First-principles data

SrIrNi intermetallic (space group Imma), [100] axis strained uniaxially by -1.6% by DFT (LDA) => density of states within about 0.2 eV of the Fermi level 0.703 states/eV per atom